DFT results

the gas-phase abstraction Ir(acac)(cod) + CH3 → Ir(cyclo[CH2CH2CHCHCH2CHCHCH])(acac) + CH4, acac: acetylacetonate, cod: 1,5-cyclooctadiene / ωB97M-V//ωB97X-D3(BJ) / Eckart-barrier tunneling enhancement factor at the highest saddle point at 100 °C: 6.2 / Eckart-barrier tunneling enhancement factor at the highest saddle point at 200 °C: 2.9 / Eckart-barrier tunneling enhancement factor at the highest saddle point at 300 °C: 2.1 / Eckart-barrier tunneling enhancement factor at the highest saddle point at 400 °C: 1.7
the gas-phase protolysis TaCl5 + PH3 → Ta(PH2)Cl4 + HCl / ωB97M-V//ωB97X-D3(BJ) / Eckart-barrier tunneling enhancement factor at the highest saddle point at 100 °C: 1.2 / Eckart-barrier tunneling enhancement factor at the highest saddle point at 200 °C: 1.1 / Eckart-barrier tunneling enhancement factor at the highest saddle point at 300 °C: 1.1 / Eckart-barrier tunneling enhancement factor at the highest saddle point at 400 °C: 1.1
oxo-transfer reaction CuI + N2O → CuOI + N2 in the gas phase / ωB97M-V//ωB97X-D3(BJ) (remark: spin-contaminated) / singlet-path transmission coefficient κ (Eckart tunneling, highest TS, 100 °C): 1.4 / singlet-path transmission coefficient κ (Eckart tunneling, highest TS, 200 °C): 1.2 / singlet-path transmission coefficient κ (Eckart tunneling, highest TS, 300 °C): 1.2 / singlet-path transmission coefficient κ (Eckart tunneling, highest TS, 400 °C): 1.1
gas-phase abstraction Co(Me-amd)2 + H → Co(CH3NC(CH3)NCH2)(Me-amd) + H2, Me-amd: N,N'-dimethylacetamidinate / ωB97M-V//ωB97X-D3(BJ) (remark: spin-contaminated) / Eckart-barrier tunneling enhancement factor at the highest saddle point at 100 °C: 1 / Eckart-barrier tunneling enhancement factor at the highest saddle point at 200 °C: 1 / Eckart-barrier tunneling enhancement factor at the highest saddle point at 300 °C: 1 / Eckart-barrier tunneling enhancement factor at the highest saddle point at 400 °C: 1